Simulation summary

DFT (r2SCAN) gives an ordered alloy formed by replacing 1 out of every 16 Si atoms with Al in Si (silicon) [Fd-3m] (charge-neutral Si15Al cell with F-43m symmetry, sheared on the (111) plane in the [11-2] direction, remaining stresses relaxed to zero) (remark: not checked against measurements; earlier instabilities weren't tested) an ideal shear strength (first peak of the true stress) of 8.21 GPa, an engineering shear strain at the peak stress of 31.5 % and a change in the ideal shear strength from the pure host's of -13.1 %.